First-principles data

Within PBEsol on HSE06 geometries, the N_{O}–F_{O} center in cubic diindium trioxide (charge +1, spin 1/2, about C1 symmetry, nucleus: In with 1 N at 2.11 Å, 4 O at 2.16 to 2.19 Å and 1 F at 2.28 Å, 2.11 Å from the atom with the most spin) (remark: the isotropic part lacks core polarization) is found to have an isotropic hyperfine coupling constant a_iso for ¹¹⁵In of -228 MHz and an axial hyperfine parameter b for indium-115 (with A∥ = a + 2b) of -2.48 MHz. S on O's site in InGaZnO4 (space group P2/m) (Ga and Zn ordered in rows, charge +3, spin 1/2, on the O site with 3 In and 1 Zn at a mean 2.12 Å, about C1 symmetry, nucleus: In with 6 O at 2.13 to 2.23 Å, 3.42 Å from the atom with the most spin) was studied in hybrid DFT (HSE06) (remark: this charge is never the stable one; the isotropic part lacks core polarization), where its isotropic hyperfine coupling constant a_iso for ¹¹⁵In equals -56.2 MHz and its axial hyperfine parameter b for indium-115 (with A∥ = a + 2b) equals -1.33 MHz.